Simulation summary

formula & case & theory & remark & result \\
\hline
Si_i (intralayer) in free-standing monolayer 2H-MoS₂ & - & hybrid DFT (HSE06) & the same atoms are lower as another defect; such sites, shapes and spins missed their lab check & distance from the Si atom to its nearest neighbour, S (charge +1) 2.13 Å; Bader charge of the Si atom (charge +1) 2.04 e; net spin moment (charge 0) 2 μB; distance from the Si atom to its nearest neighbour, S (charge 0) 2.12 Å; Bader charge of the Si atom (charge 0) 2.17 e; net spin moment (charge -1) 1 μB \\
hawleyite (cadmium monosulfide) & substitutional silicon impurity at the sulfur site & DD-RSH-CAM & - & distance from the Si atom to its nearest neighbour, S (charge +4) 2.18 Å; displacement of the Si atom from the lattice site (charge +4) 2.49 Å; distance from the Si atom to its nearest neighbour, S (charge +2) 2.18 Å; displacement of the Si atom from the lattice site (charge +2) 2.64 Å; distance from the Si atom to its nearest neighbour, Cd (charge 0) 2.56 Å; displacement of the Si atom from the lattice site (charge 0) 0.07 Å \\